Crystal  System  Theory  Remark  Desorption energy of the gas-phase product [eV]
(0001) face of beta-Si₃N₄ carrying 6.0 NH₂ and 6.0 NH groups per square nanometer  etch step (*N)2(*NH)SiCl + HF(g) + H2O(g) → (*N)2SiClF···*NH2 + H2O(g) (HF adding across the Si-N back bond (to *NH), with H2O as the proton's relay), A_cell = 1.50 nm²  HSE06-D3(BJ)//r²SCAN+rVV10 with a ωB97M-V cluster correction  not checked against measurements; includes a rearrangement after desorption; other bonds change too  -1.12
a-SiO₂ with 2.1 OSiMe3/nm² and 2.1 OH/nm²  etch step (*O)3Si(OH) + HF(g) + H2O(g) → (*O)2SiF(OH) + *OH + H2O(g) (HF breaking the Si-O back bond, with H2O as the proton's relay), initial d(Si-O) = 1.60, 1.61, 1.62, 1.65 Å at the reacting Si, 1.61 Å bond broken, cell area 1.45 nm²  rev-vdW-DF2//r²SCAN+rVV10  not checked against measurements; a better way to the gas may need less; one patch of a glass that a learned potential made; one site of one small amorphous model; the product is barely a minimum  0.41